r²SCAN+rVV10 predicts that As1 Ge1 Sb1 Se5 [Pnn2] has a net magnetic moment of 0.00 μB/atom.